crystal  symmetry  functional  result
Au5Ni4  C2/m  DFT (PBEsol)  density 15.94 g/cm³; mean distance to the nearest neighbour 2.642 Å; lattice constant a 8.757 Å; lattice constant b 3.683 Å; lattice constant c 8.292 Å; β of the conventional cell 108.2 °
cubic AlLiTl<sub>2</sub>H<sub>6</sub>  Fm-3m  HSE06 hybrid DFT  density 6.056 g/cm³; mean distance to the nearest neighbour 2.021 Å; lattice constant a 7.895 Å; mean distance from the Tl site to its 12 nearest neighbours 2.798 Å